- YWC2 (yttrium tungsten carbide) (No. 62): r2SCAN meta-GGA equilibrium crystal shape (ECS) elongation 1.04, equilibrium morphology flatness 1.07, relative area of the most exposed facet family in the Wulff construction 23 %, surface energy weighted by Wulff facet area fractions 1.98 J m⁻², formation energy of a 5 nm nanoparticle -0.182 eV per atom, sphericity Ψ of the equilibrium particle shape 0.96
- Zr4O (zirconium oxide) (No. 148): r2SCAN+rVV10 equilibrium crystal shape (ECS) elongation 1.03, equilibrium morphology flatness 1, relative area of the most exposed facet family in the Wulff construction 32 %, surface energy weighted by Wulff facet area fractions 2.076 J m⁻², formation energy of a 5 nm nanoparticle -0.937 eV per atom, sphericity Ψ of the equilibrium particle shape 0.96